We ran r²SCAN on vacant As site near the boundary between Al$_2$O$_3$ and In$_{0.5}$Ga$_{0.5}$As(110) (5.0 Å into the In0.5Ga0.5As from interface 1, the upper (110) face of In0.5Ga0.5As against Al2O3, at a site bonded to 2 Ga + 2 In) (remark: one site in one model; one charge is only metastable; includes a wider rearrangement of the stack; the same calculation in HSE06 missed its lab check) and found that its (+1/0) charge transition level above the VBM of In$_{0.5}$Ga$_{0.5}$As is 0.47 eV and its (+1/-1) charge transition level above the VBM of In$_{0.5}$Ga$_{0.5}$As is 0.27 eV. When the gas-phase reaction Os(PF3)5 → Os(PF3)4 + PF3 is calculated with a collision-limit estimate on r2SCAN-D4//PBE0-D3(BJ) (remark: not checked against measurements), the log10 k$_∞$ (s⁻¹), upper bound, 300 °C is 0.2. We ran HSE06 on r2SCAN geometries on a Ga atom (bonded to 4 O; 2.80 Å from the defect) at interstitial H (charge -1; as H on metal; nearest metals In at 1.9 Å, In at 2.1 Å, Ga at 2.8 Å, In at 3.0 Å and Ga at 3.0 Å) in amorphous phase of In-Ga-Zn-O with 1:4:1 cation stoichiometry (remark: such values missed their lab check; a learned potential made the glass; usually not the lowest form at this charge) and found that its NQCC C_Q for Ga-71 is 11.5 MHz. When a surface N atom (bonded to 4 Si; 1.9 Å below the adsorbate-free surface's top heavy atom) beside intact adsorbed BCl3 on bare β-Si3N4(10-10) (coverage 0.76 per nm²) is calculated with HSE06 ΔSCF on r2SCAN+rVV10 geometries (remark: its lab check passed, but had no case like this; at best metastable, as a reacted form is lower; a bond of the surface opens), the BE(N 1s) relative to E$_{vac}$ of the surface prior to adsorption (single-line experimental calibration) is 404.24 eV and the N 1s BE shift from the substrate signal is 0.65 eV. When NO adsorbed on Al/Cu-terminated θ-CuAl2(101) is calculated with detailed balance with unit sticking on r2SCAN+rVV10//rev-vdW-DF2 (remark: the same calculation in rev-vdW-DF2 missed its lab check on binding energies), the log₁₀ of the desorption rate coefficient in s⁻¹ at 200 °C is -15.2, the log₁₀ of the desorption rate coefficient in s⁻¹ at 300 °C is -9.6 and the log₁₀ of the desorption rate coefficient in s⁻¹ at 400 °C is -5.7. We ran LAK on r2SCAN geometries on a Zn atom (bonded to 4 O; 3.92 Å from the defect) at an O vacancy holding one H (charge -1; as H on metal; the missing O was bonded to 3 In and 1 Zn; nearest metals In at 1.7 Å, Zn at 1.7 Å, In at 2.1 Å, In at 2.5 Å and Ga at 3.6 Å) in InGaZnO$_4$ in the amorphous state (remark: such values missed their lab check; a learned potential made the glass; it may ionize in a larger cell; metals trap two of the electrons, and in HSE06 such forms are almost never as stable as charge +1) and found that its ⁶⁷Zn quadrupolar coupling constant C_Q is 19.7 MHz. When a C atom (bonded to 3 H and C; 2.3 Å above the adsorbate-free surface's top heavy atom) of intact adsorbed AlEt3 on bare monoclinic ZrO2(-111) (coverage 0.75 per nm²) is calculated with PBEsol ΔSCF on r2SCAN+rVV10 geometries (remark: not checked against measurements), the C 1s binding energy shift relative to C bonded to 3 H and C in gas-phase AlEt3 is -1.16 eV. When interstitial He in WSi2 (I4/mmm) (most stable site, He next to 4 Si) is calculated with r²SCAN, the lowest of the three local vibrational mode energies of He (host atoms fixed) is 95 meV, the second-lowest of the three local vibrational mode energies of He (host atoms fixed) is 100 meV and the ħω_max of the three He modes (fixed host) is 100 meV. When the reaction SiHN(CH3)2* → SiN(CH3)2* + H* on Si/Ti-terminated Ti5Si3(0001) is calculated with optB88-vdW//rev-vdW-DF2 (remark: the same calculation in rev-vdW-DF2 missed its lab check; the program warned about an electronic state; the barrier may be too low, as DFT didn't follow the whole path), the energy barrier for the surface reaction from the adsorbed initial state is 0.74 eV. When K on Mo's site in 2H-MoTe2 (P63/mmc) is calculated with HSE, the zero-phonon line (ZPL) for hole capture at q = -2 is 0.68 eV, the Franck–Condon relaxation energy on hole trapping by the -2 charge state is 0.05 eV, the luminescence peak if a centre of charge -2 captures a hole radiatively is 0.63 eV and the emission FWHM at 300 K for hole capture in charge state -2 is 0.12 eV. We ran r²SCAN on an O atom (bonded to 3 In and 1 Ga; 3.57 Å from the defect) at an O vacancy (charge 0; the missing O was bonded to 4 In; nearest metals In at 1.8 Å, In at 1.9 Å, In at 2.4 Å, In at 2.5 Å and Ga at 3.5 Å) in amorphous In-Ga mixed oxide with a molar In-to-Ga ratio of 2:1 (remark: such values missed their lab check; a learned potential made the glass) and found that its NQCC C_Q for ¹⁷O is 1.82 MHz and its quadrupole asymmetry parameter η is 0.85. We ran r²SCAN on a Ga atom (bonded to 4 O at 1.83 to 1.88 Å) in amorphous In-Ga mixed oxide with a molar In-to-Ga ratio of 1:2 (defect-free, quenched sample 7) (remark: such values missed their lab check; a learned potential made the glass) and found that its NQCC C_Q for Ga-71 is 23.2 MHz and its quadrupole asymmetry parameter η is 0.61. When the intermediate in the aqueous oxidation of the Si-Sb bond of SiF3-SbH2 (a cluster model of antimony-doped silicon) by HO2⁻ (3 further explicit waters, etchant at 1 mol/L, multistep oxidation; at this point: adduct) is calculated with B3LYP-D4/C-PCM, the Si–Sb_LG distance (LG: leaving group) is 2.625 angstrom, the new Si–O bond length is 1.769 angstrom and the angle between the newly bound group and the leaving group at the reaction center is 86 deg. When Co replacing Y in C-type Y$_2$O$_3$ (charge -2, spin 1, on the Y site with 6 O at a mean 2.28 Å, about C1 symmetry, nucleus: Co with 3 O at 2.01 to 2.09 Å, part of the defect and with the most spin) is calculated with PBEsol on HSE06 geometries, the N↑ − N↓ in the atom's Voronoi cell is 1.972 electrons. When a C atom (in CH3; bonded to 3 H, and to Al of the surface) of reacted InMe3 (split into C2H6In (on Al and F) and CH3 (on Al)) on AlN(0001) surface with three F atoms per four surface Al atoms (coverage 1.00 per nm²) is calculated with PBEsol ΔSCF on r2SCAN+rVV10 geometries (remark: its lab check passed, but had no case like this; the slab has an unscreened polarization field; the slab's own field lowers the top's lines by roughly 0.55 eV against the substrate's; other products may be lower), the BE(C 1s) relative to E$_{vac}$ of the surface prior to adsorption (single-line experimental calibration) is 288.70 eV. We ran r²SCAN on a complex of C replacing Al and F replacing O in alpha-Al$_2$O$_3$ (charge +3, C1 symmetry, local vibrational mode: the highest of 3) and found that its mode kinetic energy fraction on the defect C is 0.75, its fraction of the mode's kinetic energy on an O atom 1.30 Å from the defect's C (larger fraction of 2 such atoms) is 0.12, its proportion of the vibrational mode's kinetic energy carried by an O neighbour 1.30 Å away from the C of the defect (lesser share of 2 such neighbours) is 0.09 and its vibration angle of the defect's C atom with respect to the c-axis is 90 deg.